monoclinic ZrO2, complex formed by La incorporated on the Zr sublattice and Ta incorporated on the Zr sublattice, charge -1, spin 1/2, about C1 symmetry, nucleus: Zr with 7 O at 2.02 to 2.29 Å, 3.96 Å from the atom with the most spin by r²SCAN on HSE06 geometries (remark: hardly checked against measurements for such a metal; the isotropic part lacks core polarization; in a test radical the isotropic part was over 25% off the all-electron value) → axial ⁹¹Zr hyperfine coupling b (A∥ = a + 2b) 1.14 MHz